Calculated properties

rearranged amorphous Al2O3 with OH, then modified by replacing OH with Br (0.9 per nm²), recoil ejection of Br from the surface, PKA: Br with 1 Br–Al bond to the surface, depth from topmost atom: 0.55 Å, direction: outward normal, cell: 1.11 nm², temperature: 0 K by r²SCAN molecular dynamics (remark: not checked against measurements; a learned potential made the glass) -> estimated kinetic energy remaining in the outward motion of Br once free of the surface, given a recoil of 7.377 eV 0.58 eV